Calculated properties

r2SCAN meta-GGA predicts that SrB₂Te₄ in No. 66 has an electron effective mass of 0.39 m₀.
PBE0 predicts that Mg₂LiGaS₄ in No. 121 has a computed energy band gap of 5.07 eV.
PET-OMAD-S (machine-learned potential) predicts that SrCa₂Ga₄ in No. 71 (+1.2% biaxial strain in the (001) plane) has a strain energy of 1.735 meV/atom and an average in-plane stress (σxx + σyy)/2 (tensile > 0) of 0.879 GPa.
LDA (VWN) gives 1T-tantalum diselenide in No. 164 (+0.8% uniaxial strain along [11-20]) a D(E) averaged from about 0.2 eV below to about 0.2 eV above EF of 0.548 states/eV per atom and an average Fermi velocity of 4.990 10⁵ m/s.
PET-MAD-S 1.6 (machine-learned potential) predicts that Ga2Te3 in I41md (+1.5% biaxial strain in the (001) plane) has an average volume per atom of 36.2 Å^3/atom.
SevenNet-l3i5 (machine-learned potential) predicts that Pd6Pt2Ag in Immm has a heat of formation of -0.03 eV per atom.
rev-vdW-DF2 predicts that Ti₂Mo in No. 63 has a D(E) averaged from about 0.2 eV below to about 0.2 eV above EF of 1.327 states/eV per atom.
PET-OMat-S (machine-learned potential) predicts that HfPdAgCd in No. 216 has a compression modulus of 116 GPa.
PET-OMAD-S (machine-learned potential) predicts that HfPtPdAu in I-4m2 (on the lattice of HfPtPdCu) (remark: without LO-TO splitting) has a highest phonon wavenumber at q = 0 (without LO–TO splitting) of 197 1/cm.
r2SCAN+rVV10+SOC gives Rb₂ZrCl₄Br₂ in No. 139 (remark: doubtful: it includes the strain energy of another functional's geometry) a heat of formation of -2.25 eV per atom.
WC gives MgSi in Pnma a D(E) averaged from about 0.4 eV below to about 0.4 eV above EF of 0.296 states/eV per atom.
PET-OMAD-S (machine-learned potential) predicts that In₃AlAs₄ in No. 25 has a highest zone-center phonon frequency of the computed cell of 334.0 1/cm.
r2SCAN+SOC predicts that CaAgCuSi₂ in No. 119 (at 3 GPa) has a computed energy band gap of 0.00 eV.
GGA-PBEsol gives Mg₂SnSiP₄ in No. 82 (remark: doubtful) an electron effective mass of 0.59 m₀.
PET-MAD-S 1.6 (machine-learned potential) gives Ti₂TaMoNb₂C₆ in No. 5 (-0.5% biaxial strain in the (001) plane) (remark: without LO-TO splitting) a highest phonon wavenumber at q = 0 (without LO–TO splitting) of 682 1/cm.
GGA-PBEsol predicts that Cd₂YSi₂ in No. 139 has a D(E) averaged from about 0.2 eV below to about 0.2 eV above EF of 0.278 states/eV per atom, a free-carrier plasma energy averaged over all directions of 5.509 eV, a basal-plane Drude plasma energy ħω_p of 5.026 eV, a c-axis Drude plasma frequency of 6.366 eV, a directionally averaged resistivity–mean free path product of 14.45 10⁻¹⁶ Ω m² and a basal-plane ρλ of 16.65 10⁻¹⁶ Ω m².